| compound | symmetry | case | theory | electronic density of states near the Fermi level (within about 0.4 eV) [states/eV per atom] |
|---|---|---|---|---|
| Al₄Cu₂Ag | R3̄m | - | r²SCAN+SOC | 0.274 |
| Nb₂C | P3̄m1 | substitutional Ge on the C site, 1 of 9 replaced | BEEF-vdW | 0.555 |